Calculated properties

Within r2SCAN+rVV10, a bilayer of BiTeI (Te-Bi-I from the bottom) sliding from AbC AcB to AbC BaC stacking (atomic planes listed from the bottom, A/B/C for anions and a/b/c for cations) (remark: not checked against measurements) is found to have an activation energy for interlayer sliding from AbC AcB stacking of 18.58 meV per unit cell and a peak shear stress τ_max, sliding from the AbC BaC stacking of 251 MPa.
Within rev-vdW-DF2, an antiparallel-stacked PtS₂ bilayer (interlayer sliding, AbC AcB → AbC BaC) (vertical pressure P_z = 2 GPa, site labels in bottom-up order, uppercase anions) (remark: not checked against measurements; this method probably binds layers somewhat too strongly) is found to have a potential energy barrier for sliding one layer over the other of 42.78 meV per unit cell and an area-normalized sliding barrier of 3.928 meV/Å².
a bilayer of WSSe (Se-W-S from the bottom) on WSSe (S-W-Se from the bottom) sliding from AbA BcB to AbA CaC stacking (under a vertical pressure of 2 GPa, sites lettered from the bottom, anions in capitals) was studied in rev-vdW-DF2 (remark: not checked against measurements; sensitive to the choice of valence shells), where its potential energy barrier for sliding one layer over the other equals 26.35 meV per unit cell, its area-normalized sliding barrier equals 2.910 meV/Å² and its max. interlayer shear stress equals 784 MPa.
Within rev-vdW-DF2, MoSSe bilayer sliding from AbA BcB to AbA CaC stacking, lower layer Se-Mo-S and upper layer S-Mo-Se from the bottom (vertical pressure P_z = 8 GPa, site labels in bottom-up order, uppercase anions) (remark: not checked against measurements; sensitive to the choice of valence shells) is found to have a potential energy barrier for sliding one layer over the other of 62.12 meV per unit cell, an area-normalized sliding barrier of 6.885 meV/Å² and a max. interlayer shear stress of 1841 MPa.